First-principles data

4H-SiC in P63mc, interstitial Pt, 4H polytype, neutral, 1e20 defects/cm³ / r2SCAN + T-matrix and Boltzmann transport (remark: this method missed its lab check) / average rate of phonon scattering by defects at 2 THz 12 ns⁻¹ / average rate of phonon scattering by defects at 3 THz 740 ns⁻¹ / average rate of phonon scattering by defects at 4 THz 210 ns⁻¹ / average rate of phonon scattering by defects at 6 THz 160 ns⁻¹ / average rate of phonon scattering by defects at 8 THz 170 ns⁻¹ / average rate of phonon scattering by defects at 12 THz 140 ns⁻¹
beta-Ga2O3 in C2/m, W on Ga's site, octahedral Ga site, charge +2, 1 unpaired electron, no free-carrier scattering, 1e20 defects/cm³ / r2SCAN + T-matrix and Boltzmann transport (remark: this method missed its lab check on dopants that give free carriers; the defect's scattering is probably a little low; leaves out scattering by the defect's spin or reorientation; the longest shear waves are probably too slow) / average rate of phonon scattering by defects at 1 THz 0.59 ns⁻¹